formula	space group	system	method	result
Y2CoSn6	Cmmm, #65	-	r2SCAN meta-GGA	shear modulus 45 GPa; Young's modulus 111 GPa
Y4CoGa3	Pmm2, #25	-	r2SCAN meta-GGA	largest atomic moment 1.60 μB; magnetisation 0.06 T; size of the spin polarisation at Fermi level 10 %; lead of parallel spins over the best other order 5 meV per magnetic atom
LiCu6Au12 (0001)	R-3, #148	-	r2SCAN meta-GGA	work function 4.93 eV
Na2AgSb	Cmcm	-	HSE06 hybrid DFT	calculated band gap 1.07 eV
ZrGa2Al2C4	P-3m1	no spin	r2SCAN meta-GGA	formation energy -0.12 eV per atom
La2Rh4In3	Cmce	interstitial H	r2SCAN meta-GGA	binding energy of one added H atom 0.13 eV; volume that one added H atom takes up 3.3 Å³; change of the cell's net moment with one H atom added 0.00 μB
InSiS3	P-31m	-	r2SCAN+rVV10	density 3.63 g/cm³; energy above competing phases -1 meV/atom; cohesive energy 4.07 eV/atom
magnesium hafnate	R3c, #161	-	r2SCAN's harmonic phonons, and in part a learned potential's expansion of a structure that it relaxed and DFT didn't	zero-point shift of the gap, with r2SCAN's phonons -666 meV; shift of the gap at 300 K from the static crystal's, with r2SCAN's phonons -831 meV; change of the gap with temperature near 300 K, with r2SCAN's phonons -1.046 meV/K